Computed values

Compound & Symmetry & Theory & net magnetization [μB/atom] \\
\hline
Cs$_{2}$MgFeO$_{4}$ & No. 82 & r2SCAN+U & 0.00 \\